Calculated properties

According to DFT (PBEsol), In2Ag2Au2BiSb (space group Amm2) has a cell volume per atom of 21.8 Å³/atom. According to DFT (r2SCAN), Sr2Cu2BiSb (space group C2/m) has a cell volume per atom of 26.9 Å³/atom. According to DFT (r2SCAN), MgCu3Ga2 (space group P63/mmc) has a cell volume per atom of 14.1 Å³/atom. At the DFT (r2SCAN) level, LaAlPb2 (space group P-3m1) (remark: doubtful: this method may have relaxed the cell to another structure than the given one) shows a cell volume per atom of 30.4 Å³/atom. According to MACE-MPA-0 (machine-learned potential), Cd8Se3STe4 (space group Pm) has a cell volume per atom of 32.9 Å³/atom. According to SevenNet-l3i5+D3(BJ) (machine-learned potential), Cd5Hg3O8 (space group P1) has a cell volume per atom of 14.5 Å³/atom. According to DFT (r2SCAN), Sc6MgZnO2 (space group Fm-3m) has a cell volume per atom of 17.2 Å³/atom. According to hybrid DFT (HSE06), Cd2Hg2ZnSe5 (space group I-4m2) has a cell volume per atom of 27.9 Å³/atom. According to DFT (PBEsol), Ca2Ir2Al (space group Immm) has a cell volume per atom of 20.0 Å³/atom. At the PET-MAD-S 1.6 (machine-learned potential) level, TiTaSb (space group I4/mmm) shows a cell volume per atom of 19.4 Å³/atom. According to DFT (PBEsol), NbVAs2Te2 (space group C2/c) has a cell volume per atom of 19.7 Å³/atom. According to DFT (PBEsol), La3Cr2N6 (space group I4/mmm) has a cell volume per atom of 13.0 Å³/atom.